Formula & Symmetry & Case & Functional & Remark & Surface energy [J/m²] \\
\hline
orthorhombic Cu4ZnAl & Amm2 & (001) facet & r²SCAN & - & 1.29 \\
AgCu2O4 & P21/c & (11-1) surface & r²SCAN & - & 0.56 \\
hexagonal Sc2PN & P6_3/mmc & (10-10) facet & r²SCAN & - & 1.09 \\
Ba11Au12Bi12 & P6322 & (10-10) surface & r²SCAN & - & 0.56 \\
YVO3 & Pnma & (120) surface & r²SCAN & may be polar & 1.60 \\
rhombohedral ScTi6Ru7 & R-3 & (4-3-11) facet & r²SCAN & - & 2.96 \\
CsNb9C6Se6 & P-31m & (0001) surface & r²SCAN & - & 0.25 \\
GeSi4C5 & I-4 & (132) surface & r²SCAN & may be polar & 3.11 \\
hexagonal YPd2Ga & P6_3/mmc & (10-16) facet & GGA-PBEsol & - & 1.43 \\
Ga5Cr3O12 & P21/m & (012) surface & r2SCAN+U & - & 1.98 \\
orthorhombic Tl2LaCl5 & Pnma & (100) facet & r2SCAN+rVV10 & - & 0.28 \\
trigonal Hf10Ge7 & P-31m & (11-21) facet & r²SCAN & - & 1.92 \\
monoclinic CaMgAl2Si2N6 & Pc & (010) facet & r²SCAN & - & 1.57 \\
Na3Be2ZnP3 & Cmcm & (302) surface & r²SCAN & - & 0.79 \\
TiWFe4BeSi & I41md & (110) surface, no spin & r²SCAN & - & 3.22 \\
tetragonal Nb5Se4 & I4/m & (310) facet & r²SCAN & - & 0.68 \\
Ca(PF6)2 & P-4m2 & (001) surface & r2SCAN+rVV10 & - & 0.08 \\
hexagonal RuB & P-6m2 & (10-10) facet & r²SCAN & - & 2.75 \\
monoclinic In4Nb7Mo5O24 & Cm & (001) facet & r²SCAN & - & 0.12 \\
orthorhombic Mg3Hf4Co4Cu3Sb7 & Imm2 & (010) facet, NSP calculation & r²SCAN & - & 1.28 \\
tetragonal Mg3MoO4(SO4)2 & I4_1/amd & (103) facet & r²SCAN & - & 0.23 \\
orthorhombic U3Rh4P4 & Immm & (015) facet & r²SCAN & - & 1.43 \\
trigonal Ti6NbV7S26 & P-3 & (11-21) facet & r²SCAN & - & 0.41 \\
BiOS & I4/mmm & (103) surface & r2SCAN+rVV10 & - & 0.70 \\
CrSi11O25 & C2 & (001) surface, no spin & r²SCAN & - & 0.43 \\
tetragonal CuHg2GaS4 & I-42m & (001) facet & r²SCAN & - & 0.31 \\
hexagonal Ta6WN7 & P-6 & (11-20) facet & r²SCAN & - & 2.86 \\
rhombohedral HgZr(BO3)2 & R-3 & (01-12) facet & r²SCAN & - & 0.56 \\
Ba4GeP4 & P-43n & (100) surface & r2SCAN+rVV10 & may be polar & 0.59 \\
apatite-type Sr5(PO4)3Cl & - & (0001) facet & r²SCAN & - & 0.75 \\
Be4TeO7 & P63mc & (10-13) surface & r²SCAN & may be polar & 1.91 \\
tetragonal SrCa2SbI3 & P4/mmm & (110) facet & r²SCAN & - & 0.37 \\